Computed values

formula	case	method	remark	effective formation energy (against the bulk, stoichiometric crystal at 300 °C) [eV]
surface vacancy V_Mo on Mo/Si-terminated MoSi2(110) (C11b phase)	ideal, unreconstructed surface	RPBE	not checked against measurements; uses lower magnetic states in which it wasn't relaxed; this ideal face wouldn't be stable in equilibrium; may not be converged with the cell's size	-0.01